Formula  Symmetry  Method  Result
ThPt3Si  I4mm  r²SCAN  number of electrons in occupied 6d states per Th atom 2.7; Th 6d-band center vs. EF (occupied states) -3.50 eV; number of electrons in occupied 5f states per Th atom 0.6; Th 5f-band center vs. EF (occupied states) -2.53 eV; number of electrons in occupied 5d states per Pt atom 8.9; Pt 5d-band center vs. EF (occupied states) -4.07 eV
BaAl2As2  P21/c, No. 14  r²SCAN+rVV10  ratio of bulk modulus to shear modulus 1.58; longitudinal elastic wave velocity (vl) 4.34 km s⁻¹; shear sound velocity 2.54 km s⁻¹; vm 2.82 km s⁻¹; Debye temperature 284 K; minimal lattice thermal conductivity (k_min) 0.60 W m⁻¹ K⁻¹
SrAg3Au9  C2/m, No. 12  r²SCAN  shortest Ag–Au bond length 2.76 angstrom; nearest-neighbour spacing d(Au–Au) 2.77 angstrom; shortest Sr–Au bond length 3.29 angstrom
YZnF5  C2/c, No. 15  r²SCAN  electron DOS effective mass 0.59 m0; NC (300 K) 1.1e+19 cm⁻³; splitting between the lowest and second-lowest conduction bands 1.75 eV; mh* 1.7 m0; density of states effective mass of holes 5.3 m0; Nv at room temperature 3e+20 cm⁻³
Ca2AgZn3Sn4  P-4m2, No. 115  r²SCAN  abs. cross section per particle volume (small sphere in water, 400–700 nm) 11 μm²/μm³; abs. cross section per particle volume (small sphere in water, 700–1350 nm) 5.6 μm²/μm³
Sc6Ni5Pt  Cmmm  r²SCAN  elastic stiffness C11 189 GPa; elastic stiffness C12 84.7 GPa; elastic stiffness C13 92.9 GPa; elastic stiffness C22 188 GPa; elastic stiffness C23 91.6 GPa; elastic stiffness C33 181 GPa
ordered Ba1.5Ca0.5ReN3  P-3m1, No. 164  r²SCAN  formation enthalpy -0.98 eV/atom
BaScSe2F  P4/mmm  r²SCAN  number of electrons in occupied 2p states per F atom 5.6; fluorine 2p band centre (filled states only, valence band top at zero) -5.80 eV
Y2ScRh3  P4/mmm, No. 123  r²SCAN  cell volume per atom 18.8 A^3/atom
phosphorus(III) oxide (P2O3)  P21, No. 4  r²SCAN+rVV10  effective mass of holes in a direction inclined at 16° to [10−1] 0.62 m0; hole effective mass along the b axis 0.91 m0; effective mass of holes in a direction inclined at 15° to [101] 2.9 m0
Nd3IrO7  Pm, No. 6  r²SCAN  M_tot (excl. 4f) 0.00 μB per formula unit
Na2Li2NiF6  P-31m, No. 162  r²SCAN+U  shortest Li–F bond length 2.01 angstrom; shortest Ni–F bond length 2.03 angstrom; shortest Na–F bond length 2.28 angstrom